Calculated properties

formula; symmetry; theory; result; experimental value
V₃Nb₂Ge; P6₃/mmc; r2SCAN meta-GGA; "imaginary part of the interband dielectric function at 3 eV 17; imaginary part of the interband dielectric function at 5 eV 12"; -
K₂Zn₃Se₄O₁₂; C2/c; r2SCAN meta-GGA; "formation energy relative to the convex hull 0.0 meV/atom; cohesive energy (E_coh) 3.73 eV per atom; ρ_calc 3.83 g/cm³"; density 3.89 g/cm³ (calculated from X-ray cell)
BeP2; C2/c; r2SCAN meta-GGA; energy separation ΔE to the next valence band 0.00 eV; -
Fe₂CeCl₈; C2/m; r2SCAN+U+rVV10; "m*_DOS (electrons) 15 m_0; conduction-band effective DOS at 300 K 1.5e+21 cm^-3; separation between the lowest conduction band and the next one of the same spin 0.13 eV; effective mass of holes 14 m_0; density-of-states mass md* for holes 8.5 m_0; valence-band effective DOS at 300 K 6.3e+20 cm^-3"; -
NbKS₄; C2/c; r2SCAN+rVV10; energy separation ΔE to the next valence band 0.11 eV; -
TaVBr6; P-31m; r2SCAN+U+rVV10; "tantalum 5d occupation number per atom 3.6; vanadium 3d occupation number per atom 3.7; centroid of the occupied V 3d PDOS (E_VBM = 0) -1.94 eV; bromine 4p occupation number per atom 5.3; centroid of the occupied Br 4p PDOS (E_VBM = 0) -4.03 eV"; -
Sr2Ag2Al3; C2/m; r2SCAN meta-GGA; formation energy -0.26 eV per atom; -
ZnAc₂BaO₅; I4/mcm; r2SCAN meta-GGA; "actinium 5f occupation number per atom 0.5; centroid of the occupied Ac 5f PDOS (E_VBM = 0) -1.65 eV; oxygen 2p occupation number per atom 5.0; centroid of the occupied O 2p PDOS (E_VBM = 0) -1.56 eV"; -
PdAu5In2; Pbam; r2SCAN meta-GGA; "average atomic basin volume of palladium from Bader analysis 16.9 Å^3; average atomic basin volume of gold from Bader analysis 19.2 Å^3; average atomic basin volume of indium from Bader analysis 15.3 Å^3"; -
La4NiPt2; C2/m; r2SCAN meta-GGA; "Vzz at the Ni nucleus -8.57 ×10²¹ V/m²; quadrupole asymmetry parameter for nickel 0.62; magnitude of e²qQ/h at the Ni site 33.6 MHz; maximum nickel nuclear quadrupole resonance (NQR) frequency 17.8 MHz"; -
AcCaKCl₆; P3̄1c; r2SCAN+rVV10; V/N 32.8 Å³ per atom; -
CdTlBr₂F; P2₁/m; r2SCAN+rVV10; "density-of-states mass md* for holes 5.8 m_0; valence-band effective DOS at 300 K 3.5e+20 cm^-3; energy separation ΔE to the next valence band 0.05 eV"; -